Simulation summary

## UCoGa5 (space group P4/mmm), Ni substituting for Co, 1 in 4
HSE06 results
near-Fermi-level density of states (DOS, window half-width ≈ 0.4 eV): 0.442 states/eV per atom

## Pd5AuIn2 (space group I4/mmm), neutral Au vacancy, 32-atom cell
PBEsol results
near-Fermi-level density of states (DOS, window half-width ≈ 0.4 eV): 0.564 states/eV per atom

## La₅Ge₂Sb (space group Fmmm), neutral Ge self-interstitial (Geᵢ), simulation box of 32 atoms
PBEsol results
near-Fermi-level density of states (DOS, window half-width ≈ 0.4 eV): 0.982 states/eV per atom

## Sc₅Si₃ (space group P6₃/mcm), substitutional Fe on the Si site (FeSi), 1 in every 12 substituted
HISS results
near-Fermi-level density of states (DOS, window half-width ≈ 0.4 eV): 0.404 states/eV per atom

## Bi₂AsSe (space group R3̄m), neutral As-on-Bi antisite defect (AsBi), simulation box of 28 atoms
r2SCAN results
near-Fermi-level density of states (DOS, window half-width ≈ 0.4 eV): 0.462 states/eV per atom

## Mn3Pd4Zn (space group I4/mmm)
PBEsol results
near-Fermi-level density of states (DOS, window half-width ≈ 0.4 eV): 0.381 states/eV per atom
maximum site-projected spin moment: 3.902 μB

## Y₂Ir₃AuSi₄ (space group C222)
HSE06 results
near-Fermi-level density of states (DOS, window half-width ≈ 0.4 eV): 0.408 states/eV per atom

## rhombohedral barium bismuth oxide
PBEsol results
near-Fermi-level density of states (DOS, window half-width ≈ 0.4 eV): 0.077 states/eV per atom